Simulation summary

[RPBE//r2SCAN+rVV10] cubic-phase TaN (100) surface, bare before adsorption, with 5.2 × 10¹⁴ Cl atoms/cm² adsorbed, removal of one surface atom as TaCl(g), 0.77 nm² supercell (remark: not checked against measurements; an upper bound; r2SCAN+rVV10's magnetism here may be an artefact; the starting surface has a lower form): removal energy (at the easiest site found, with any ligands taken from the surface) = 6.79 eV
[HISS] zinc blende Si0.5Ge0.5, Mn interstitial defect (Mn(i)), ordered alloy, total magnetic moment 4 μB for q = +1 and 3 μB for q = 0 (remark: the spin is unsure; one charge would lose its carrier to a band; this method missed its lab check): transition level above valence band (+1/0) = 1.36 eV, transition level below conduction band (+1/0) = -0.01 eV
[ωB97M-V//ωB97X-D3(BJ)] the gas-phase dissociation Hf(NMe2)3(NEtMe)⁺ → Hf(NMe2)3 + NEtMe⁺ (rearranged) (remark: not checked against measurements): dissociation energy at 0 K = 2.45 eV
[r²SCAN] amorphous oxide with a metal composition of In:Ga:Zn = 2:3:1, Ga atom (bonded to 5 O; 2.54 Å from the defect) at interstitial H (charge +1; as a hydroxyl; nearest metals Ga at 2.4 Å, Ga at 2.5 Å, Ga at 2.8 Å, Ga at 2.8 Å and In at 3.2 Å) (remark: such values missed their lab check; a learned potential made the glass): quadrupole coupling C_Q of ⁷¹Ga = 6.1 MHz, field-gradient asymmetry η = 0.78
[ωB97M-V//ωB97X-D3(BJ)] loss of N2 from gas-phase W(CO)4(N2)⁺ to form W(CO)4⁺ (remark: not checked against measurements; far from the other functionals): dissociation energy at 0 K = 1.09 eV
[r2SCAN+rVV10] polar orthorhombic (Pca21) ZrO2 with Ce on 12.5% of the cation sites, (111) film at -2% biaxial strain, one quasi-random Zr28Ce4O64 cell: mean Born effective charge of Ce = 5.59 e, mean Born effective charge of Zr = 5.44 e, mean Born effective charge of O = -2.73 e
[DD-PBE0 on HSE06 geometries] low quartz (O2Si), Si self-interstitial (Si(i)), charge +3, spin 1/2, about C1 symmetry, nucleus: Si with 4 O at 1.58 to 1.79 Å, part of the defect, 3.64 Å from the atom with the most spin (remark: this charge is never the stable one): net spin on the atom (in its Voronoi cell) = 0.005 electrons
[CCSD(T)//ωB97X-D3(BJ)] the gas-phase dissociative ionization e⁻ + AlFBr → AlBr⁺ + F + 2 e⁻ (remark: not checked against measurements): thermochemical threshold energy at 0 K = 13.72 eV
[transition-state theory on HSE06-D3(BJ)//r2SCAN+rVV10] InP (001) (2x4 mixed-dimer reconstruction, otherwise clean), reaction C2H5* + H* → C2H6(g) (recombinative desorption) at the two atoms of one dimer (In-C2H5 and P-H), 2.77 nm² supercell (remark: r2SCAN+rVV10 missed its lab check on barriers; a higher saddle may lie on the way; the surface rearranged as it relaxed): log10 of the rate constant of crossing the barrier in s⁻¹ (400 °C) = 1.4, log10 of the rate constant of crossing the barrier in s⁻¹ (550 °C) = 3.5, log10 of the rate constant of crossing the barrier in s⁻¹ (700 °C) = 4.9
[r2SCAN-D4/SMD//B3LYP-D4] the aqueous oxidation of the Si-Si bond of SiH2(SiH3)-SiH3 (a cluster model of silicon) by H2O2 with F⁻, 3 further explicit waters, etchant at 1 mol/L, its parts already together, multistep oxidation (remark: this method missed its lab check): Gibbs energy of the reactant complex relative to the separated reactants (25 °C) = 24.2 kJ/mol, Gibbs energy of the first transition state relative to the separated reactants (Si-O forms and 2 H transfers, 25 °C) = 66.8 kJ/mol, Gibbs energy of the intermediate relative to the separated reactants (with the bond whole, 25 °C) = 65.5 kJ/mol, Gibbs energy of the second transition state relative to the separated reactants (Si-O forms, Si-Si breaks, O-O breaks and 4 H transfers, 25 °C) = 64.4 kJ/mol, Gibbs energy of the product complex relative to the separated reactants (25 °C) = -458.2 kJ/mol
[r2SCAN + T-matrix and Boltzmann transport] cassiterite (O2Sn), substitutional B impurity at the Sn site (B(Sn)), BTE-RTA, T = 300 K, n_def = 1 × 10^20 cm^-3, charge q = -1, B relaxed into a vacancy–B_i-like complex, phonon–electron scattering omitted (remark: this method missed its lab check on dopants that give free carriers; the defect's scattering is probably a little low): phonon frequency (below which 50% of the heat is carried) = 2.2 THz, phonon mean free path (below which 50% of the heat is carried) = 78 nm
[GGA-PBEsol] hexagonal GaN, interstitial Ni (Ni(i)) diffusion, path: the lowest for long-range travel within one plane, charge +2 (remark: a rival form or path lies close; not checked against measurements): migration volume (positive if pressure raises the barrier) = 7.1 Å³
[PBE0-D3(BJ)/SMD//B3LYP-D4] splitting of SiF3–CH3 (a cluster mimicking low-k organosilica) at the Si–C bond by HF under aqueous conditions, no further explicit waters, etchant at 1 mol/L, direct path with no adduct (remark: this method missed its lab check): Gibbs energy of the reactant complex relative to the separated reactants (25 °C) = 20.2 kJ/mol, Gibbs energy of the transition state relative to the separated reactants (Si-F forms, Si-C breaks and H transfer, 25 °C) = 163.3 kJ/mol, Gibbs energy of the product complex relative to the separated reactants (25 °C) = -65.6 kJ/mol
[PBEsol on r2SCAN geometries] N4Si3, N knock-on, β-Si3N4 structure, PKA off the threefold axes with 3 Si neighbors, 182-atom supercell, 0 K, recoil direction ~3° from [10-10] and 74° from the direction to a bonded neighbor, impact parameter 0.2 Å with the N atom 4.2 Å ahead, single trajectory, PKA energy 20.6 eV (remark: not checked against measurements): energy stored in the relaxed damage = 9.47 eV
[CCSD(T)//PBE0-D3(BJ)] gas-phase reaction Zn(NEt2)2 → Zn(NEt2) + NEt2 (remark: not checked against measurements): bond dissociation enthalpy at 298 K = 325.8 kJ/mol
[rev-vdW-DF2] H2O adsorbed on Mo/Si-terminated tetragonal MoSi2(110) (remark: this method missed its lab check on binding energies): harmonic free energy of adsorption at 10 Pa (200 °C) = 0.36 eV, harmonic free energy of adsorption at 10 Pa (300 °C) = 0.57 eV, harmonic free energy of adsorption at 10 Pa (400 °C) = 0.78 eV